{"compound": "Pb3SnC2Ge2", "space_group": "Pmm2", "system": "+1.6% biaxial strain in the (001) plane", "method": "DFT-HSE06", "DOS within ~0.2 eV of EF [states/eV per atom]": 0.215, "strain energy [meV/atom]": 4.051, "mean in-plane stress (negative in compression) [GPa]": 1.652}
{"compound": "Ag2SrGeP", "space_group": "I4mm", "method": "optB88-vdW", "DOS within ~0.2 eV of EF [states/eV per atom]": 0.224}
{"compound": "AgSbSe", "space_group": "C2/m", "method": "SG4", "DOS within ~0.2 eV of EF [states/eV per atom]": 0.252}
{"compound": "TiPt2In", "space_group": "Fm-3m", "system": "on the lattice of TiNi2In", "method": "DFT-r2SCAN", "DOS within ~0.2 eV of EF [states/eV per atom]": 0.661, "average electron speed at the Fermi level [10⁵ m/s]": 4.377}
{"compound": "SnRuLu", "space_group": "P4/nmm", "system": "on the lattice of LaRuSn", "method": "rev-vdW-DF2", "DOS within ~0.2 eV of EF [states/eV per atom]": 0.801}
{"compound": "Mo2CP", "space_group": "P63/mmc", "method": "LAK", "DOS within ~0.2 eV of EF [states/eV per atom]": 0.722}
{"compound": "ZnBa3O", "space_group": "Pm-3m", "method": "DFT-HSE06", "DOS within ~0.2 eV of EF [states/eV per atom]": 0.801, "Hill-averaged shear modulus GH [GPa]": 10.18, "Young's modulus E in the Hill approximation [GPa]": 27.45, "single-crystal elastic constant C11 [GPa]": 35.06, "single-crystal elastic constant C12 [GPa]": 27.92, "single-crystal elastic constant C44 [GPa]": 19.83}
{"compound": "NiRhScY", "space_group": "F-43m", "method": "DFT-HSE06", "DOS within ~0.2 eV of EF [states/eV per atom]": 0.493, "average electron speed at the Fermi level [10⁵ m/s]": 6.679}